{"formula": "GeSiCSn", "sg": "Pmm2", "case": "external pressure of 12 GPa", "xc": "rev-vdW-DF2", "DOS within ~0.2 eV of EF [states/eV per atom]": 0.235, "mean carrier speed at the Fermi energy [10⁵ m/s]": 9.129}
{"formula": "W4GeC3", "sg": "P-43m", "xc": "r²SCAN", "DOS within ~0.2 eV of EF [states/eV per atom]": 0.403}